DFT results

InAlGa2Se6 in Cm / HSE06 / average distance from the Se site to its first coordination shell 2.557 Å
Cs3Rb5Se4 in Pm / HSE06 / average distance from the Se site to its first coordination shell 3.590 Å
CsHSe3 in P21 / r²SCAN / average distance from the Se site to its first coordination shell 2.163 Å
LaNbSe4 in P2/c / r²SCAN / average distance from the Se site to its first coordination shell 2.548 Å
Na2LiSe3 in Cm / r²SCAN / average distance from the Se site to its first coordination shell 2.441 Å
BiSb3Se6 in Cm / rVV10 / average distance from the Se site to its first coordination shell 2.968 Å
HfSe2 in P21/c / r²SCAN / average distance from the Se site to its first coordination shell 2.735 Å
Ba2Ca2SiGeSe8 in Pm / HSE06 / average distance from the Se site to its first coordination shell 2.301 Å